First-principles data

Calculations on CuPt-ordered InGaAs2 [R3m, No. 160] with PBEsol0 yield a theoretical VBM–CBM gap of 1.05 eV. As measured, Ga0.5In0.5As (alloy) has a band gap of 0.8 eV (polycrystal, 100 K, direct, n = 5e16 to 2.5e18 cm-3, photoconductivity).
Calculations on SrNi2Bi2 [P21/m, No. 11] with DFT-PBE yield a largest on-site spin moment of 0.000 Bohr magnetons.
With DFT (r2SCAN), we obtain for zinc-blende SiGe [F-43m] a volume per atom of 21.4 Å³/atom.
With MACE-MPA-0 (machine-learned potential), we obtain for Zn4SeTe3 [P-4m2, No. 115] an enthalpy of formation of -0.54 eV/atom.
With DFT-PBE, we obtain for In3AlO6 [R3, No. 146] (+1.5% [11-20]/[0001] shear strain) an elastic strain energy of 0.554 meV/atom and a shear stress of 0.987 GPa.
Calculations on tetragonal PbTiO3 [P4mm] (+2% biaxial strain in the (001) plane, other dimensions held) with DFT-PBEsol yield an elastic strain energy of 9.670 meV/atom and an average of the two in-plane principal stresses (tension taken as positive) of 6.250 GPa.
Calculations on HAsTe3 [R-3, No. 148] (0.5 GPa) with r²SCAN+D4 yield a mean density of states in a window of roughly ±0.2 eV centred on EF of 0.435 states/eV per atom.
Calculations on KCoZn3F9 [Cc] with PBE+U yield a magnetic moment of 0.21 Bohr magnetons per atom.
With MACE-MPA-0 (machine-learned potential), we obtain for Pb4As2O [I4/mmm] (remark: without LO-TO splitting) a maximum zone-center phonon frequency (no LO-TO splitting) of 143 cm⁻¹.
Calculations on Ag2TaNbO6 [R3] (+2.4% biaxial strain in the (0001) plane) with DFT-PBE yield a me* of 0.73 m₀.
Calculations on Ga2TeS [R-3m] with DFT-PBEsol yield a volume per atom of 20.8 Å³/atom.
With DFT-PBE, we obtain for Ni2GeSi [Pmm2] (-1% uniaxial strain along [100]) a mean density of states in a window of roughly ±0.2 eV centred on EF of 0.321 states/eV per atom, a mean Fermi speed of 5.772 10⁵ m/s, an elastic strain energy of 0.099 meV/atom and a stress along the uniaxial loading direction (positive for tension) of -0.089 GPa.